Simulation summary

[DFT (r2SCAN)] BaSeSrTe (R3m), (11-20) facet, thickness t = 9.3 Å: VBM depth below vacuum = 4.27 eV
[r2SCAN+D3(BJ)] Nb2WS5Se (Cm), neutral Nb vacancy, 36-atom cell: mean outward NN displacement Δr around the defect = 0.013 Å, largest host-atom relaxation distance = 0.216 Å
[PET-OMat-S+D3(BJ) (machine-learned potential)] AgAl2CuSe8Zn4 (Cm): bulk modulus = 61 GPa
[hybrid DFT (HSE06)] FO3SeY (P21/m), (010) facet, thickness t = 10.5 Å: calculated minimum direct band gap = 5.387 eV
[DFT (r2SCAN)] Ir3Mg2Zn3 (Amm2), neutral Ir vacancy (V_Ir) (site 1 of 2), 24 atoms per supercell, pure elements as reference: formation energy E_f = 1.03 eV
[r2SCAN+SOC] Se4Ti5 (I4/m): mean density of states in a window of roughly ±0.4 eV centred on EF = 0.745 states/eV per atom
[r2SCAN+D3(BJ)] NbS2Se2Sn (P-3m1), neutral S antisite on the Se site (S_Se), simulation box of 24 atoms: mean density of states in a window of roughly ±0.4 eV centred on EF = 0.303 states/eV per atom
[GW (G₀W₀@r2SCAN)] Cd3Zn5S2Te6 (Cm), neutral O interstitial, 32-atom cell: calculated widest band gap in the vicinity of the Fermi level = 1.536 eV, calculated E_gap (HOMO-LUMO) = 1.536 eV
[optB86b-vdW] CCr3N (Cmcm): mean density of states in a window of roughly ±0.4 eV centred on EF = 0.889 states/eV per atom
[hybrid DFT (HSE06)] CdHg2Se4Sn (Pmn21), (010) facet, thickness t = 15.0 Å: conduction band minimum below the vacuum level = 3.50 eV
[r2SCAN+rVV10] AlMgZr2 (P4/mmm), neutral Al antisite on the Mg site (Al_Mg), simulation box of 36 atoms: mean density of states in a window of roughly ±0.4 eV centred on EF = 0.704 states/eV per atom
[hybrid DFT (HSE06)] RbSnBi (P63mc), Ga substituting for Sn, 1 in 8 (remark: doubtful: it includes the strain energy of another functional's geometry): energy of substitution = 0.50 eV